DFT results

According to DD-PBE0 on HSE06 geometries, an Y atom occupying a La lattice site in hexagonal La2O3 (P-3m1, No. 164) (charge -1, spin 1/2, about Cs symmetry, nucleus: La with 7 O at 2.30 to 2.76 Å, 6.74 Å from the atom with the most spin) (remark: the defect's images may have set the spin's place) has an integrated spin magnetization in the atom's Voronoi volume of 0.005 electrons.